Simulation summary

DFT (LDA) predicts that a freestanding sheet of SnGeSSe in P2<sub>1</sub>/m (layer count 1) has an E<sub>vac</sub> − E<sub>VBM</sub> of 4.97 eV.
DFT-r2SCAN gives the (11-20) surface of CoPt2Ni3 in P3m1 (3.9 Å film) an electron work function of 4.70 eV.
DFT-PBEsol gives Y4RhNi in C2/c (remark: without LO-TO splitting) a highest phonon wavenumber at q = 0 (without LO–TO splitting) of 187 cm⁻¹.
r2SCAN+rVV10 gives Pb3SSe2 in C2/c (remark: doubtful) a harmonic mean of the directional hole effective masses of 0.130 m_0.
BEEF-vdW gives an AlLaSi<sub>2</sub>(11-20) slab in P-3m1 (film 10.4 angstroms in thickness) a density of states within about 0.2 eV of the Fermi energy of 0.371 states/eV per atom.
PET-MAD-S 1.6 (machine-learned potential) predicts that substitutional lithium on the germanium site (site 1 of 3) in Sn<sub>2</sub>Ge<sub>3</sub>S<sub>2</sub>Se<sub>3</sub> in Cm (on 1 of 9 sublattice sites) has a substitution energy of -2.43 eV.
HISS gives substitutional phosphorus on the tellurium site (site 1 of 2) in BiIn<sub>4</sub>Te<sub>3</sub> in I4/mmm (on 1 of 12 sublattice sites) a density of states within about 0.4 eV of the Fermi energy of 0.274 states/eV per atom.
DFT-PBEsol predicts that ScMn2Al4 in I4/mmm has a cell length a of 6.373 Å, a cell parameter along the c axis of 5.083 Å, a ρ<sub>calc</sub> of 4.226 g/cc, a nearest-neighbor distance averaged over all atoms of 2.568 Å and a mean Sc–neighbor distance (4 nearest neighbors) of 2.705 Å.
DFT (LDA) gives Hf2TaSe3Te3 in Cm a calculated bandgap of 0.00 eV.
r2SCAN+SOC gives a neutral platinum vacancy defect (7-fold site) in Zn<sub>2</sub>Pt<sub>7</sub>Ca<sub>3</sub> in C2/m (36-atom host supercell) a density of states within about 0.4 eV of the Fermi energy of 0.467 states/eV per atom.
DFT-PBEsol predicts that a Zn<sub>3</sub>MgSSe<sub>3</sub>(010) slab in Cm (film 10.0 angstroms in thickness) has an E<sub>vac</sub> − E<sub>VBM</sub> of 5.94 eV.
DFT-r2SCAN predicts that a neutral Mo vacancy (site 6 of 6) in HfVMo14 in Cmmm (32-atom cell, from the pure elements) has a defect formation enthalpy ΔH<sub>f</sub> of 3.26 eV.
EAM (force field) gives a PtTa(101) slab in P4/mmm (film 9.2 angstroms in thickness) a surface energy γ of 1.77 J m⁻².
AM05 predicts that a neutral Ge interstitial in SrMgZn2Ge2 in P-3m1 (24-atom cell) has a density of states within about 0.4 eV of the Fermi energy of 0.278 states/eV per atom.
DFT-PBEsol gives Li3PSe4 in Pmn21 an atomic volume of 22.6 A^3/atom.
HSE06+D3(BJ) gives a neutral sulfur interstitial in PtSnS<sub>2</sub>Te<sub>2</sub> in Pm (24-atom host supercell) a calculated maximum bandgap in the neighbourhood of the Fermi energy of 0.611 eV and a calculated E<sub>gap</sub> (HOMO-LUMO) of 0.611 eV.
DFT-HSE06 gives In<sub>2</sub>Ir<sub>2</sub>Sr in I4/mmm (remark: doubtful: it includes the strain energy of another functional's geometry) a formation energy of -0.37 eV atom⁻¹.
DFT (LDA) gives substitutional gallium on the silicon site in orthorhombic Bi<sub>2</sub>SiO<sub>5</sub> in Cmc2<sub>1</sub> (on 1 of 4 sublattice sites) a calculated maximum bandgap in the neighbourhood of the Fermi energy of 2.474 eV and a calculated E<sub>gap</sub> (HOMO-LUMO) of 0.131 eV.
r2SCAN+rVV10 gives Cd substituting for Sn in alpha-SnO in P4/nmm (1 in 16) a density of states within about 0.4 eV of the Fermi energy of 0.041 states/eV per atom.
DFT-HSE06 predicts that a (0001) thin film of Zn<sub>6</sub>CuZr<sub>2</sub> (thickness ≈ 11 Å, indices referred to the ordered cell, Hg substituted for the outermost Zn) has a density of states within about 0.2 eV of the Fermi energy of 0.544 states/eV per atom.
optB88-vdW predicts that a HgBa<sub>2</sub>AsSb(100) slab in P2<sub>1</sub>/m (film 15.3 angstroms in thickness) has an EA of 2.83 eV.
optB88-vdW gives a neutral bromine vacancy defect in La<sub>5</sub>Sb<sub>3</sub>Br in P6<sub>3</sub>/mcm (36-atom host supercell, chemical potentials taken from the elemental phases) (remark: doubtful: it includes the strain energy of another functional's geometry) a defect formation enthalpy ΔH<sub>f</sub> of 3.57 eV.
r2SCAN+rVV10 gives an AlCa<sub>2</sub>GeAs(010) slab in P2<sub>1</sub>/m (film 16.9 angstroms in thickness) an EA of 3.16 eV.
DFT (LDA) gives beta-KP<sub>2</sub>SbSe<sub>6</sub> in P2<sub>1</sub> a calculated maximum bandgap in the neighbourhood of the Fermi energy of 1.799 eV and a calculated E<sub>gap</sub> (HOMO-LUMO) of 1.799 eV.
DFT-HSE06 predicts that a neutral gadolinium vacancy defect in Cu<sub>3</sub>Gd<sub>3</sub>Sb<sub>4</sub> in I-43d (40-atom host supercell) (remark: doubtful: the k-mesh, or the interpolation on it, may be too coarse) has a net spin magnetic moment per cell of 74 Bohr magnetons.
HISS predicts that half-Heusler PtDySb has a calculated bandgap of 0.00 eV.
DFT-HSE06 predicts that a (10-10) thin film of AgHf<sub>6</sub>Sb<sub>2</sub> (thickness ≈ 13 Å, indices referred to the ordered cell, Sc substituted for the outermost Hf) has an electron work function of 3.68 eV.
DFT-HSE06 gives a Ga<sub>4</sub>CuRh<sub>3</sub>(100) slab in I4/mmm (film 6.0 angstroms in thickness) a density of states within about 0.2 eV of the Fermi energy of 0.324 states/eV per atom.
DFT-PBEsol predicts that a FeZrSb(11-20) slab in P6<sub>3</sub>mc (film 10.8 angstroms in thickness) (remark: doubtful) has a surface energy γ of 1.73 J m⁻².
DFT-PBEsol gives a neutral gallium vacancy defect (14-fold site) in Ga<sub>6</sub>Co<sub>5</sub>Mn in Immm (24-atom host supercell, chemical potentials taken from the elemental phases) a defect formation enthalpy ΔH<sub>f</sub> of 1.99 eV.
r2SCAN+rVV10 gives a neutral titanium vacancy defect (8-fold site) in Co<sub>3</sub>Ti<sub>5</sub> in P6<sub>3</sub>/mcm (32-atom host supercell) a density of states within about 0.4 eV of the Fermi energy of 1.021 states/eV per atom.
DFT-r2SCAN predicts that a neutral antimony vacancy defect (site 4 of 4) in AlIn<sub>5</sub>As<sub>2</sub>Sb<sub>4</sub> in P1 (36-atom host supercell) has a mean radial displacement of the defect's first coordination shell (positive outward) of -0.217 Å and a largest host-atom relaxation distance of 1.129 Å.